DFT results

At the optB88-vdW level, ordered Hf0.5Zr0.25Ti0.25Se2 in P-3m1, No. 164 (biaxially strained by +2.4% in the (0001) plane) shows a volume of 26 Å³/atom. At the DFT-PBEsol level, Li4CaMgSi2 in R3m, No. 160 shows a lattice parameter a of 4.490 Å, a lattice parameter c of 25.14 Å, a mass density of 1.684 g cm⁻³, an average nearest-neighbour interatomic distance of 2.658 Å, a shortest center-to-vertex distance in the Ca coordination polyhedron of 2.840 Å and a longest Ca–neighbour distance in the first coordination sphere of 3.353 Å. According to DFT (LDA), Pb3Ti2SnO9 in P4mm, No. 99 has a m_e* of 0.75 m_e. At the PET-OMat-S (machine-learned potential) level, VSiC2 in P63mc, No. 186 (remark: without LO-TO splitting) shows an ω_max(Γ) of 759 cm⁻¹.